Within GGA-PBEsol, the point defect Mg_Ag in CsAgTeS₃ (space group P2₁/c) (on 1 of 4 sublattice sites) is found to have a largest single-site spin moment (m_max) of 0.069 μ_B. Within DFT-LDA, the point defect Rh_Sn⁰ (7-fold site) in Rh₃Sn₇ (space group Im-3m) (40-atom simulation cell) is found to have a DOS within ~0.4 eV of E_F of 0.405 states/eV per atom. the (100) BaMnAs₂O₈ surface (space group C2/m) (4.0 Å thick) was studied in HISS (remark: not the ground state), where its magnetization M equals 0.08 μ_B/atom. the (11-20) SrHfP₂ surface (space group R3m) (11.5 Å thick) was studied in SCAN+rVV10, where its valence band maximum below the vacuum level equals 3.47 eV. Within r2SCAN meta-GGA, Ti9Sc2Al25 (space group Cm) (close pair) is found to have a DOS within ~0.4 eV of E_F of 0.515 states/eV per atom and a pair interaction energy E_int (negative values indicate attraction) of 0.580 eV. The point defect As_Sb⁰ (next to 3 Al and 1 Ga) in Ga₃Al₃As₄Sb₂ (space group P3m1) (48-atom cell, chemical potentials of the pure elements) was studied in r2SCAN meta-GGA (remark: doubtful: it includes the strain energy of another functional's geometry), where its formation energy equals -0.86 eV. Within WC, the (010) LaCoC₂ surface (space group Cc) (13.5 Å thick) is found to have a valence band maximum below the vacuum level of 2.96 eV. Within r2SCAN meta-GGA, the point defect Al_Si (site 2 of 2) in CaSi₃ (space group I4/mmm) (on 1 of 48 sublattice sites) is found to have a ΔE_sub of -0.03 eV. Within HISS, ordered Sn₀.₄₃₇₅Ge₀.₃₇₅Si₀.₁₈₇₅ (space group P3m1) is found to have a DOS within ~0.4 eV of E_F of 0.083 states/eV per atom. Within r²SCAN+SOC, As substituting for P in Pd5CdP (space group P4/mmm) (1 in 4) is found to have a ΔE_sub of 0.58 eV. Within TM, the (0001) MnPt₃ surface (space group P6₃/mmc) (9.0 Å thick) is found to have a calculated band gap of 0.00 eV. Within PBE0, BaMg₂FeH₈ (space group P-3m1) is found to have a calculated width of the largest electronic gap close to E_F of 4.287 eV and a calculated ε(lowest unoccupied) − ε(highest occupied) of 4.287 eV. Within HSE06 hybrid DFT, the (100) MgPb₂S₃ surface (space group Immm) (7.9 Å thick) is found to have a valence band maximum below the vacuum level of 5.08 eV. Within r2SCAN meta-GGA, KNaO (space group P3m1) (remark: doubtful: it relaxed to a cell whose proportions differ from the given one's by over 8%) is found to have a calculated band gap of 1.99 eV. A neutral Zr vacancy in Pb3Zr2TiO9 (space group Amm2) (30-atom cell, from the pure elements) was studied in optB88-vdW (remark: doubtful: it includes the strain energy of another functional's geometry), where its formation energy equals 14.14 eV. Within r2SCAN meta-GGA, MgCd4O5 (space group I-4) is found to have a hole effective mass m_h* harmonically averaged over directions of 0.472 mₑ.